crystal	method	ΔE_mix vs. C2/m BaBiO₃ and C2/m BaSbO₃ [meV atom⁻¹]
monoclinic Ba₂BiSbO₆	LDA	-108.6